Calculated properties

NbWTe3S, sheet / r2SCAN / average nearest-neighbor distance 2.596 angstrom / z_max − z_min of the atomic positions 3.907 angstrom / unit-cell edge length a 7.057 angstrom / cell length b 12.27 angstrom / nearest-neighbor distance averaged over W atoms 2.416 angstrom / nearest-neighbor distance averaged over Nb atoms 2.426 angstrom
(11-20) In5P3Sb2 surface (space group R3m, no. 160), t_film = 8.7 Å / r2SCAN / average nearest-neighbor distance 2.619 angstrom / vertical distance between the film's topmost and bottommost nuclei 7.797 angstrom / minimum distance between any two atoms 2.520 angstrom
LaI2 (lanthanum diiodide) (space group I4/mmm, no. 139), sheet, 2L / PBE+D3(BJ) / average nearest-neighbor distance 3.345 angstrom / z_max − z_min of the atomic positions 10.67 angstrom / average spacing between adjacent layers 6.875 angstrom
(100) TiPtSi2 surface (space group Pmn21, no. 31), t_film = 8.0 Å / PBEsol / average nearest-neighbor distance 2.493 angstrom / vertical distance between the film's topmost and bottommost nuclei 6.239 angstrom / minimum distance between any two atoms 2.449 angstrom
(001) Pd4Se surface (space group P-421c, no. 114), t_film = 8.5 Å / PBEsol / average nearest-neighbor distance 2.445 angstrom / vertical distance between the film's topmost and bottommost nuclei 6.964 angstrom / minimum distance between any two atoms 2.419 angstrom
WO2Cl2 (tungsten(VI) dichloride dioxide) (space group Pmc21, no. 26), sheet, 2L / rev-vdW-DF2 / average nearest-neighbor distance 1.997 angstrom / z_max − z_min of the atomic positions 12.62 angstrom / average spacing between adjacent layers 8.056 angstrom
alpha-PtO2 (space group P-3m1), sheet, 4 layers / r2SCAN+D3(BJ) / average nearest-neighbor distance 2.034 angstrom / z_max − z_min of the atomic positions 14.21 angstrom / average spacing between adjacent layers 4.109 angstrom
(10-10) CoNi2Al3 surface (space group P-3m1, no. 164), t_film = 7.0 Å / PBEsol / average nearest-neighbor distance 2.372 angstrom / vertical distance between the film's topmost and bottommost nuclei 5.723 angstrom / minimum distance between any two atoms 2.309 angstrom
(010) HfTiSi4 surface (space group Amm2, no. 38), t_film = 3.6 Å / PBEsol / average nearest-neighbor distance 2.492 angstrom / vertical distance between the film's topmost and bottommost nuclei 3.207 angstrom / minimum distance between any two atoms 2.404 angstrom
(110) Ni2AuSn surface (space group Fm-3m, no. 225), t_film = 8.6 Å / PBEsol / average nearest-neighbor distance 2.592 angstrom / vertical distance between the film's topmost and bottommost nuclei 6.976 angstrom / minimum distance between any two atoms 2.563 angstrom
PbGeBr2I2 (space group P2/m, no. 10), sheet, 1-layer slab / rVV10 / average nearest-neighbor distance 2.989 angstrom / z_max − z_min of the atomic positions 3.970 angstrom / unit-cell edge length a 4.298 angstrom / cell length b 7.539 angstrom
SrRuO3 (SRO) (space group Pnma, no. 62), (001) slab, t_film = 8.3 Å / PBEsol / average nearest-neighbor distance 2.026 angstrom / vertical distance between the film's topmost and bottommost nuclei 7.569 angstrom / minimum distance between any two atoms 1.845 angstrom
NaSbO2 (sodium antimonite) (space group C2/c, no. 15), (001) slab, t_film = 10.9 Å / r2SCAN / average nearest-neighbor distance 2.049 angstrom / vertical distance between the film's topmost and bottommost nuclei 8.713 angstrom / minimum distance between any two atoms 1.901 angstrom
SrMg2CO, (11-20) film, ~8 Å thick, indexed on the ordered crystal's axes, outermost Sr replaced by Pb / PBEsol / average nearest-neighbor distance 2.114 angstrom / z_max − z_min of the atomic positions 5.802 angstrom / substituent–host nearest-neighbor distance in the film 2.201 angstrom
(010) NiCu2 surface (space group Immm, no. 71), t_film = 8.8 Å / PBEsol / average nearest-neighbor distance 2.463 angstrom / vertical distance between the film's topmost and bottommost nuclei 7.040 angstrom / minimum distance between any two atoms 2.456 angstrom
(11-20) TlSbPBr surface (space group R3m, no. 160), t_film = 7.9 Å / PBEsol / average nearest-neighbor distance 2.716 angstrom / vertical distance between the film's topmost and bottommost nuclei 8.380 angstrom / minimum distance between any two atoms 2.531 angstrom